DFT results

adsorbate-free Rh(111), reaction H2O → OH* + H* (dissociative adsorption), cell cross-section 0.99 nm² parallel to the surface / rev-vdW-DF2//r2SCAN+rVV10 (remark: r2SCAN+rVV10 missed its lab check on barriers; its electronic state is in doubt; r2SCAN+rVV10's magnetism here may be an artefact) / activation barrier from the adsorbed state 0.93 eV / energy of the transition state above the separated reactants 0.43 eV / ΔE‡_rev 0.90 eV
otherwise H-covered Si(111), band of the antisymmetric deformation of SiH3 bonded to Si (2 modes per cell) at the reacting site after the step SiH4(g) → SiH3* + H* (at two neighbouring top atoms (bare Si and bare Si)), 1.2 nm² cell / r2SCAN+rVV10 (remark: the product may have lower forms) / intensity-weighted harmonic frequency ΣI_iω_i/ΣI_i 936 1/cm / harmonic freq. (deuterated, H → D) 671 1/cm
gas-phase reaction ZnCl2(OMe2) → ZnCl2 + Me2O / CCSD(T)//PBE0-D3(BJ) (remark: not checked against measurements) / reaction enthalpy for bond cleavage at 298 K 78.0 kJ mol⁻¹
bare W(110) substrate, ordered monolayer of the carboxylic acid C9H18O2 (R-COOH → RCOO* + ½ H2, R = octyl) / optB88-vdW on rev-vdW-DF2 geometries (remark: not checked against measurements; a small difference, which magnifies errors; at one density or more, a carboxylate has bent over, and binds through its carbon too) / ΔE per added molecule (3.54 → 4.04 molecules/nm², ΔE < 0 favorable) -2.2 eV / ΔE per added molecule (4.04 → 4.72 molecules/nm², ΔE < 0 favorable) -3.8 eV